{"compound": "Br₄PbSr", "space_group": "P4/mmm", "method": "GGA-PBEsol", "E_form [eV/atom]": -1.65}
{"compound": "MoTe₄Ti", "space_group": "P-6m2", "method": "r2SCAN+rVV10", "volume per atom [Å3/atom]": 26.7}
{"compound": "Au₂Cs₃I", "space_group": "Immm", "system": "ε_[001] = -1%, uniaxial", "method": "MN12-SX", "theoretical electronic band gap [eV]": 2.78}
{"compound": "Al₃InP₂Sb₂", "space_group": "Cm", "method": "r²SCAN", "volume per atom [Å3/atom]": 25.8}
{"compound": "BaIn₂Mg", "space_group": "Fm-3m", "method": "SevenNet-0 (machine-learned potential)", "volume per atom [Å3/atom]": 30.7}
{"compound": "F₆HgInRb", "space_group": "P312", "method": "SevenNet-0 (machine-learned potential)", "remark": "without LO-TO splitting", "highest optical phonon frequency at Γ [cm-1]": 428}
{"compound": "Mn2GeSiAs4", "space_group": "I-4", "method": "HSE", "remark": "not the ground state", "max. atomic spin moment ms [μ_B]": 4.506}
{"compound": "Co₈Pd", "space_group": "I4/mmm", "system": "(001) biaxial strain, ε = +3%", "method": "GGA-PBEsol", "volume per atom [Å3/atom]": 11.2}